Within r²SCAN+rVV10 with HSE06 band edges, the Td-TaIrTe₄ (001)/hexagonal SrCuAs (101̄2) interface (remark: this method failed a lab check: a barrier's change between two metals on one substrate) is found to have an electron barrier of 0.584 eV and a hole barrier of -0.0599 eV. Within r²SCAN+rVV10, a film of face-centered cubic palladium (111) on C-type lutetium pyrosilicate (010), coincidence cell 3 (remark: this method failed a lab check: work of separation) is found to have a work of separation of 1.28 J/m². Within r²SCAN+rVV10 with HSE06 band edges, a cubic thorium dioxide (110)/cubic gallium arsenide (110) heterostructure is found to have a valence offset (film less substrate) of -3.48 eV and a conduction offset (film less substrate) of 1.24 eV. the nickel disilicide (111)–ML lead iodide interface was studied in r²SCAN+rVV10 with HSE06 band edges (remark: this method failed a lab check: a barrier's change between two contacts, against spectra), where its hole barrier equals 2.36 eV. TiCrC₂ in R3̄m (no spin) was studied in r²SCAN, where its density equals 5.64 g/cm³, its cohesive energy equals 6.21 eV/atom and its states at Fermi level equals 0.417 per eV per atom. Within r²SCAN+rVV10, a film of body-centered cubic sodium (110) on monoclinic tantalum diarsenide (201̄), coincidence cell 2 is found to have a work of separation of 1.50 J/m², a shortest distance across of 2.82 Å and a contact potential of -2.26 eV. Within r²SCAN+rVV10, a film of cubic calcium selenide (100) on tetragonal copper tungsten sulfide (001) is found to have a work of separation of 0.288 J/m², a shortest distance across of 3.25 Å and an interface dipole of -0.187 eV. Within r²SCAN+rVV10, CuC₂S₂O₆F₆ in bilayer form is found to have a work of separation of 0.170 J/m², a shear stiffness of 12.3 GPa/nm and a gap between the layers' outermost nuclei of 2.38 Å. CuAu-I Ga₀.₅Al₀.₅As was studied in r²SCAN, where its calculated band gap equals 1.47 eV. Within r²SCAN+rVV10 with HSE06 band edges, Im-3m K(110) on P63mc CdSe(11-20) (remark: this method failed a lab check: a barrier's change between two metals on one substrate) is found to have an electron barrier of -0.578 eV and a hole barrier of 2.04 eV. Within r²SCAN, holmium on top of beryllium telluride (001) is found to have an interface energy of -1.21 J/m². Within r²SCAN+rVV10, a film of tetragonal tellurium dioxide (101) on cubic germanium telluride (100) is found to have a work of separation of 0.416 J/m², a shortest distance across of 1.93 Å and an interface dipole of -0.519 eV.